Computed values

Cu4Hf3O8 (R-3m, rhombohedral), spin polarisation off by r2SCAN meta-GGA → formation energy -2.3 eV/atom
Cu2V3 (Fmmm, orthorhombic) by r2SCAN meta-GGA (remark: the magnetic order is undecided) → net magnetic moment 0.0 μB/atom